Simulation summary

| formula | system | method | remark | intensity-weighted ⟨ν̃_harm⟩ [cm^-1] |
|---|---|---|---|---|
| (2×1)-reconstructed Si0.5Ge0.5(100) surface with each dimer atom capped by a single H | band of the rock of CH3 bonded to N (mixed with the rock of CH3 bonded to C; the lower in wavenumber of 2 such; 6 modes per cell) at the reacting site after the step Si-H* + Hf(NEtMe)4 → Si-Hf(NEtMe)3* + HNEtMe, A_cell = 1.2 nm² | PBEsol | one random arrangement of the alloy; the product may have lower forms | 1065 |